Ta2Mo (I4/mmm), (110) surface, 4.5 Å film
functional: EAM (force field)
E_surf: 2.05 J/m²

InAl4As4Sb (#160)
functional: r2SCAN
formation enthalpy: -0.48 eV per atom

InAl3P2As2 (#156), Te replacing P (next to 1 Al and 3 In), 1 in 18
functional: vdW-DF3-opt1
remark: doubtful: it includes the strain energy of another functional's geometry
ΔE_sub: 1.37 eV

Co5Pd3 (P3m1), (11-20) surface, 3.9 Å film
functional: r2SCAN
DOS near EF (about ±0.2 eV): 0.789 states/eV per atom
spin polarization ratio near the Fermi energy: -60.59 %
largest local spin magnetic moment μ_spin: 2.215 Bohr magnetons

ScIn3GaN5 (#160), (11-20) face, 5.2 Å film
functional: AM05
remark: doubtful: it includes the strain energy of another functional's geometry
E_surf: 1.50 J/m²

CsCl-type RuAl, Mn replacing Al, 1 in 16
functional: TM
DOS near EF (about ±0.4 eV): 0.755 states/eV per atom
spin polarization ratio near the Fermi energy: 3.09 %
largest local spin magnetic moment μ_spin: 2.457 Bohr magnetons

K4IrO4 (C2/m), F substituting for O, 1 in 16
functional: r2SCAN
remark: doubtful
calculated largest energy gap near the Fermi level: 0.715 eV
calculated HOMO-LUMO gap: 0.715 eV

Cd3HgS2SeTe (#38)
functional: rVV10
remark: doubtful: it includes the strain energy of another functional's geometry
formation enthalpy: -0.44 eV per atom

CsInBiH (#156)
functional: PBEsol
volume per atom: 32.3 A^3/atom

Ni2In3 (#164), Ta replacing In (6-fold site), 1 in 18
functional: HISS
DOS near EF (about ±0.4 eV): 0.275 states/eV per atom

NiSnSb (R-3m), Bi substituting for Sb, 1 in 8
functional: r2SCAN
DOS near EF (about ±0.4 eV): 0.473 states/eV per atom

HfIrCu4 (#216), Pd replacing Ir, 1 in 4
functional: PBEsol
DOS near EF (about ±0.4 eV): 0.563 states/eV per atom